Computed values

| crystal | symmetry | system | functional | remark | result |
|---|---|---|---|---|---|
| gas-phase reaction GeCl3(OAc) → GeCl3 + OAc | - | - | ωB97M(2)//PBE0-D3(BJ) | not checked against measurements | bond dissociation enthalpy, ΔH_298 378.0 kJ mol⁻¹ |
| gas-phase dissociative electron attachment e⁻ + SnMeI3 → SnI3 + CH3⁻ | - | - | PBE0-D3(BJ)//ωB97X-D3(BJ) | not checked against measurements | thermochemical threshold at 0 K 2.59 eV |
| the reactant complex of the gas-phase addition MoO2Br2 + H2O → MoO(OH)2Br2 | - | singlet | ωB97X-D3(BJ) | - | relative entropy at 298 K and 1 bar (vs. separated reactants) -134.8 J/(mol K); q_Hirshfeld (first reactant fragment) -0.14 e |
| CH2CN(ads) → CH2(ads) + CN(ads) on mixed-terminated (Co/Si) CoSi(100) | - | - | r²SCAN+rVV10//rev-vdW-DF2 | the same calculation in rev-vdW-DF2 missed its lab check; the slab's lower magnetic state isn't used | transition-state energy relative to the adsorbed reactant 0.83 eV |
| bare Cu(111) slab | - | reaction Hf(OiPr)4 → C12H27HfO4* + H* (by C-H scission; Hf(OiPr)4 = tetraisopropoxohafnium) at a full inhibitor layer of butanethiol (bound by BuSH → C4H9S* + ½ H2; 6.1 per nm²), less one molecule per cell,, A = 1.48 nm², P = 10 Pa | transition-state theory on rev-vdW-DF2//r²SCAN+rVV10 | not checked against measurements; an unconfirmed saddle; with estimated vibrations | activation energy for reaction out of the adsorbed state from the Arrhenius equation at 250 °C 1.85 eV; log k (base 10, k in s⁻¹) for the surface reaction from the adsorbed state at 250 °C -5.9; log10 of the reactive sticking probability at 250 °C -19.5 |
| beta-Si3N4 | P63/m | C on Si's site next to a vacancy of N, charge +3, Cs symmetry | HSE06 at r²SCAN's lattice | - | average C–N bond length over 3 bonds to the defect C 1.388 Å |
| gas-phase dissociation NbO(OMe)3 → NbO(OMe)2 + OCH3 | - | - | ωB97M-V//ωB97X-D3(BJ) | not checked against measurements | bond cleavage energy at 0 K 4.53 eV |
| gas-phase electron-impact dissociative ionization e + YCl2 → YCl⁺ + Cl + 2e | - | - | B2GP-PLYP-D3(BJ)//ωB97X-D3(BJ) | not checked against measurements | thermochemical threshold at 0 K 11.46 eV |
| fluorinated monoclinic-phase ZrO2(001), 7.5 bridging F per nm², after adsorbing 1.9 HF per nm² | - | lateral cell area of 1.07 nm² | r²SCAN+rVV10 | - | ⟨q_Bader⟩, added F, CN_Zr = 1 -0.71 e; mean length of the F-Zr bonds formed by added F with Zr coordination number 1 1.951 Å |
| Mo self-diffusion along the Σ11 (332)[1-10] symmetric tilt grain boundary in bcc Mo | - | - | RPBE | the same calculation in r2SCAN missed its lab check | Em of the Mo vacancy along [1-10] 1.19 eV; Em of the Mo vacancy along [11-3] 0.82 eV; Mo SIA migration energy along [1-10] 0.68 eV; Mo SIA migration energy along [11-3] 0.48 eV |
| p(2×2) asymmetric-dimer reconstruction of clean Si(100) | - | C atom (bonded to 2 H, O and C) of intact adsorbed EtOH, areal coverage of 0.85 per square nanometer | r²SCAN on r²SCAN+rVV10 geometries | less sure, as electrons probably drifted into a level that the hole pulls down | atoms-in-molecules (AIM) charge on C with the core vacancy present and its charge counted -0.64 e; gain in QTAIM electron population of the adsorbate due to the core hole (exaggerates the charge transfer) 0.26 |
| the gas-phase reaction Bi(OEt)3 → Bi(OEt)2 + OEt | - | - | a collision-limit estimate on r²SCAN-D4//PBE0-D3(BJ) | not checked against measurements | common logarithm of an upper bound on the high-pressure-limit rate constant in s⁻¹ at 200 °C -8.3; common logarithm of an upper bound on the high-pressure-limit rate constant in s⁻¹ at 300 °C -3.4; common logarithm of an upper bound on the high-pressure-limit rate constant in s⁻¹ at 400 °C 0.0 |
| an adatom of H on free-standing monolayer WS2 (2H) under 2% biaxial tension | - | - | HSE06 | such values missed their lab check | (-/0) charge transition level above the VBM 1.96 eV; (-/0) charge transition level below the CBM -0.09 eV; ε(0/-1) vs. vacuum -4.06 eV |
| isolated Nb⁰–La⁰ atom pair | - | lowest state found, head-on (180° c.m. scattering), c.m. energies | scalar-relativistic PBE0 | not checked against measurements | minimum approach distance at an energy of 1000 eV 0.708 Å; minimum approach distance at an energy of 3000 eV 0.510 Å |
| sublimation 1/2 Ga2(C4H7O2)2(Et)4(s) → GaC8H17O2(g) (C4H7O2 has SMILES CC(=O)C(C)[O-]) | - | disordered molecular solid treated as ordered, P-1 symmetry, primitive cell of 2 formula units, packing assumed from the corresponding aluminum compound | PBE0-D4//rev-vdW-DF2 | the same calculation in rev-vdW-DF2 missed its lab check on differences between like compounds | E_sub (no ZPE or thermal corrections) 116.8 kJ mol⁻¹; ΔH_subl at 298 K (est., static energy less 2RT) 111.8 kJ mol⁻¹ |
| interstitial H near the interface of h-BN on monolayer MoS2 | - | 0.5 Å into the h-BN from interface 1, bonded to 1 N at charge +1, bonded to 1 S at charge -1 | r²SCAN+rVV10 | one site in one model; shallow levels aren't counted | charge state stable throughout the bandgap of single-layer MoS2 1 e |
| W(110) (clean surface) | - | O atom (bonded to C, and to W of the surface) of intact adsorbed CO2, areal coverage of 0.88 per square nanometer | r²SCAN on r²SCAN+rVV10 geometries | at best metastable, as a reacted form is lower | O Bader charge (ground state) -1.17 e; atoms-in-molecules (AIM) charge on O with the core vacancy present and its charge counted -0.76 e; gain in QTAIM electron population of the adsorbate due to the core hole (exaggerates the charge transfer) 0.77 |
| aqueous conversion of [TaCl2(OH)4]⁻ (octahedral, singlet) to [TaOCl2(OH)2]⁻ (square pyramidal, singlet) | - | mass-balanced with liquid-phase water | r²SCAN-D4/SMD//B3LYP-D4 with no outer waters | not checked against measurements | ΔG° at 25 °C 16.9 kJ mol⁻¹ |
| H/Si0.5Ge0.5(100)-(2×1) with 1 H on every dimer atom | - | reaction Si-H* + TiCl4 → Si-TiCl3* + HCl (ligand exchange on a hydrogen-ended surface), 1.22 nm² slab cell | rev-vdW-DF2//r²SCAN+rVV10 | not checked against measurements; one random arrangement of the alloy | barrier height referenced to the adsorbed state 1.47 eV; relative energy of the transition state (zero = separated reactants) 1.13 eV; barrier for the back reaction of the adsorbed products 0.25 eV; energetic span δE, max(Ej − Ei) with state j after state i, desorption included 1.47 eV |
| bare Ru(0001) slab | - | reaction Hf(NMe2)4 → Hf(NMe2)3* + NMe2* (Hf(NMe2)4 = tetrakis(dimethylamido)hafnium) at a full inhibitor layer of trimethylamine (bound by NMe3 → C3H8N* + ½ H2; 3.2 per nm²), less one molecule per cell,, A = 1.57 nm², P = 10 Pa | transition-state theory on r²SCAN+rVV10 | not checked against measurements; from a constrained structure, not a true saddle; the inhibitors move aside, over an unknown barrier; with estimated vibrations | log10(A / s⁻¹) for the reaction from the adsorbed state at 250 °C 8.6; log k (base 10, k in s⁻¹) for the surface reaction from the adsorbed state at 250 °C 4.9 |
| (101) surface of α-cristobalite SiO2 with 4.9 Q³ silanols/nm² | - | band of the skeletal bend at N bonded to two C and Hf (mixed with the Hf-N stretch of N bonded to two C and Hf; rock of CH3 bonded to N; one mode per cell) at the reacting site after the step O-H* + HfCp(NMe2)3 → O-Hf(C5H5)(NMe2)2* + HNMe2, lateral cell size 1.6 nm² | r²SCAN+rVV10 | not checked against measurements; the product may have lower forms | IIR per cell (E ⊥ surface) 0.4 km/mol |
| hexagonal La2O3 | P-3m1 | interstitial H next to interstitial O, in its lowest form at each charge | HSE06 | the same atoms are lower as another defect; the pair may not be bound; not checked against measurements | (+/2+) charge transition level above the VBM 0.44 eV; pressure coefficient of the (+2/+1) transition level relative to the valence band maximum -17 meV/GPa; d(EC − ET)/dp, +2/+1 level 22 meV/GPa |
| wurtzite GaN with 8.33% Ca and 8.33% Sn on the cation sublattice | - | zero stress, one Ga40Ca4Sn4N48 special quasirandom structure (SQS), single-domain | PBEsol | the same calculation in r2SCAN+rVV10 missed its lab check | piezoelectric modulus d33 4.7 pm/V; piezoelectric modulus d31 -2.3 pm/V; piezoelectric modulus d15 -4.5 pm/V; piezoelectric strain coefficient d33,f of a laterally clamped film, along c 3.29 pm/V |
| gas-phase reaction SiHMe(OEt)2 → SiMe(OEt) + EtOH | - | - | ωB97M(2)//PBE0-D3(BJ) | not checked against measurements | heat of reaction at 298 K (ΔH, negative if exothermic) 285.6 kJ mol⁻¹ |
| amorphous In-Ga-O with In:Ga = 1:1 | - | H atom (neighbours Ga at 1.67 Å (which has 4 O), In at 2.13 Å (5 O); nearest O at 2.69 and 2.71 Å) at an O vacancy holding one H (charge +1; as H on metal; the missing O was bonded to 1 In and 2 Ga; nearest metals Ga at 1.8 Å, Ga at 2.2 Å, In at 2.5 Å, Ga at 2.8 Å and In at 3.6 Å) | HSE06 on r²SCAN geometries | such values missed their lab check, which had only other elements; a learned potential made the glass | nuclear quadrupole coupling constant C_Q of ²H 0.076 MHz; asymmetry parameter η of the electric field gradient tensor 0.06 |
| D023 Al3Zr(114) / 2.6 O atoms per nm² / D023 Al3Zr(114) junction | - | written bottom/top, close-packed rows ∥, the two leads aligned with each other | PBEsol | the same calculation in r2SCAN missed its lab check; an idealized interface | work of separation at the weakest cut 2.54 J m⁻² |
| polar orthorhombic (Pca21) ZrO2 with Sn on 25% of the cation sites | - | zero external stress, one Zr24Sn8O64 SQS supercell, one domain, index 1 for the long axis and 3 for the polar axis, pointing along P relative to fluorite | LDA | not checked against measurements | piezoelectric strain coefficient d33,f of a laterally clamped film, along c -8.07 pm/V |
| Hf-doped ZnO (P63mc, 2.78% of Zn sites substituted, 1.2×10²¹ cm⁻³) | - | periodically doped with neutral impurities, r2SCAN cell parameters from before doping, excluding SOC | LAK on r²SCAN geometries | the same calculation in HSE06 missed its lab check | Fermi energy measured from the top of the valence band 3.034 eV; optical band gap widening 1.781 eV; electron optical effective mass 0.568 m_e; Drude plasma frequency 2.39 eV |
| low-density amorphous InGaZnO4 (5.24 g/cm³) | - | O atom (bonded to 1 In, 1 Ga and 1 Zn at 1.82 to 2.05 Å) (the lower in coupling of 2 such), quenched, defect-free, sample ID 5 | r²SCAN with semicore states | such values missed their lab check; a learned potential made the glass; the sign means little, as η is near 1 | ¹⁷O QCC (C_Q) -4.18 MHz |
| gaseous NtBu | - | name: tert-butylnitrene | B2GP-PLYP-D3(BJ)//ωB97X-D3(BJ) | - | AEA 0.24 eV |
| an O vacancy in amorphous In-Ga-Zn oxide (In:Ga:Zn = 1:4:1) | - | 174-atom sample no. 5 | DD-PBE0 | a learned potential made the glass; not checked against measurements | CTL (+2/0) depth from the CBM, most stable site at each charge 0.66 eV |
| a-In–Ga–Zn–O with cation ratio In:Ga:Zn = 2:2:1 | - | In atom (bonded to 5 O; to 6 O without the defect; 2.85 Å from the defect) at interstitial H (charge -1; as a hydroxyl; nearest metals In at 2.5 Å, Zn at 2.5 Å, In at 2.9 Å, Zn at 3.0 Å and In at 3.2 Å) | r2SCAN | not checked against measurements; a learned potential made the glass; metals trap two of the electrons, and in HSE06 such forms are almost never as stable as charge +1; includes a lasting rearrangement of the glass; without the cell's charged background, about 0.2 eV higher per unit of positive charge; with the core hole its sign may differ | In 1s binding energy shift without final-state effects, relative to the In average in the defect-free film -0.30 eV; In 1s binding energy shift without final-state effects, relative to the same atom in the absence of the defect -0.43 eV |